r2SCAN+rVV10 run on cubic CsLiSeO4 (space group F-43m), neutral missing Se atom, 56-atom cell (remark: doubtful: the cell's symmetry or starting geometry may have kept it from a lower structure) finished: calculated largest spacing between adjacent energy levels near the Fermi level = 2.496 eV, calculated energy gap between occupied and unoccupied states = 2.496 eV
r2SCAN run on orthorhombic SrCaAuSi3 (strontium calcium gold silicide) (space group Fmmm), neutral missing Ca atom, 24-atom cell, from the pure elements finished: defect formation enthalpy ΔH_f = 3.5 eV
HSE06 run on hexagonal MgCuP (magnesium copper phosphide) (space group P6_3/mmc) finished: N(E) within ~0.4 eV of E_F = 0.034 states/eV per atom, VRH shear modulus G = 29.06 GPa, polycrystalline Young's modulus (Hill) = 78.56 GPa, single-crystal elastic constant C11 = 185.9 GPa, single-crystal elastic constant C12 = 115.7 GPa, single-crystal elastic constant C13 = 35.83 GPa
BEEF-vdW run on tetragonal LaZn3Si (lanthanum zinc silicide) (space group I4mm), (100) face, 4.2 Å film finished: N(E) within ~0.2 eV of E_F = 0.682 states/eV per atom
HSE06 run on tetragonal LaPd2GeSb (space group P4/nmm), (110) face, 4.5 Å film finished: electron work function = 4.3 eV
r2SCAN run on trigonal Ba3AsPS8 (space group P3m1) finished: formation energy per atom = -1.4 eV/atom
SevenNet-l3i5 (machine-learned potential) run on trigonal BaRhO6I (space group P312) finished: VRH shear modulus G = 33.45 GPa, polycrystalline Young's modulus (Hill) = 89.02 GPa, single-crystal elastic constant C11 = 156.1 GPa, single-crystal elastic constant C12 = 85.55 GPa, single-crystal elastic constant C13 = 55.25 GPa, single-crystal elastic constant C33 = 109.1 GPa
HISS run on monoclinic Co-Pd-Mn compound Co4Pd3Mn2 (space group C2/m) finished: N(E) within ~0.4 eV of E_F = 0.295 states/eV per atom, spin polarization P close to the Fermi level = -36.17 %, maximum spin magnetic moment on a single atom = 4.170 μB
HSE06 run on La3In2Ge (lanthanum indium germanide), slab model of the (10-10) surface, about 9 Å thick (on the ordered crystal's own axes), with Ga for the outermost In (remark: doubtful: this k-mesh is coarse for a metal) finished: electron work function = 2.7 eV
HSE06 run on Nb2Mn3Rh (space group P63/mmc), Ru substituting for Rh, 1 in 6 finished: N(E) within ~0.4 eV of E_F = 0.603 states/eV per atom
r2SCAN run on trigonal RhAl6Ge2 (rhodium aluminum germanide) (space group P31m) finished: N(E) within ~0.4 eV of E_F = 0.205 states/eV per atom
HSE06 run on TiPd (space group P4/mmm), (110) surface, 3.9 Å film finished: calculated E_g = 0.0 eV
r2SCAN run on MgZr3N (space group Pmmm), neutral O interstitial, 30-atom cell finished: maximum change in position of a host atom = 0.065 Å
r2SCAN run on tetragonal Rh-Al compound Rh8Al (space group I4/mmm) finished: lattice parameter a = 8.056 Å, cell parameter along the c axis = 3.809 Å
AM05 run on GaAl7P7As (space group Cm), Ge substituting for Al (site 1 of 7), 1 in 14 (remark: doubtful: it includes the strain energy of another functional's geometry) finished: energy of substitution = 1.6 eV
TM run on orthorhombic Mg-Ir-Li-Zn compound MgIrLiZn (space group F222) finished: N(E) within ~0.4 eV of E_F = 0.319 states/eV per atom
SOGGA run on orthorhombic ordered YTa0.5Nb1.5Ge2 (space group C222) (remark: doubtful: it includes the strain energy of another functional's geometry) finished: mixing energy relative to YTa2Ge2 and YNb2Ge2 in the I4/mmm structure = -0.013 meV per atom
r2SCAN+SOC run on trigonal WTiSiC3 (space group P3m1), (11-20) face, 6.3 Å film finished: N(E) within ~0.2 eV of E_F = 0.333 states/eV per atom
r2SCAN+SOC run on tetragonal Sr4Au2N (strontium gold nitride) (space group I4/mmm), (100) face, 7.6 Å film (remark: doubtful: it includes the strain energy of another functional's geometry) finished: surface energy γ = 0.5 J/m²
PET-OMat-S (machine-learned potential) run on trigonal MgPb2S2Se (space group P3m1), (11-20) face, 4.1 Å film finished: surface energy γ = 0.2 J/m²
HISS run on tetragonal lithium yttrium tetrafluoride (space group I4_1/a) finished: calculated E_g (direct) = 11.47 eV [experiment: optical gap 10.7 eV (single crystal, reflection spectra)]
MEAM (force field) run on tetragonal V-Pt compound V2Pt3 (space group I4/mmm) finished: single-crystal elastic constant C44 = 156.7 GPa, VRH Poisson's ratio = 0.265, aggregate compressional wave velocity V_P = 5.380 km/s, polycrystalline transverse sound velocity = 3.041 km/s, Debye temperature derived from elastic moduli = 414.6 K
r2SCAN run on orthorhombic Lu-Ni-Al compound LuNiAl2 (space group Cmcm), (001) face, 6.8 Å film finished: surface energy γ = 2.0 J/m²
MACE-MPA-0 (machine-learned potential) run on orthorhombic ordered Cd0.75Zn0.25Se0.75Te0.25 (space group Pmm2), neutral missing Cd atom (site 3 of 3), 32-atom cell, from the pure elements finished: defect formation enthalpy ΔH_f = 2.0 eV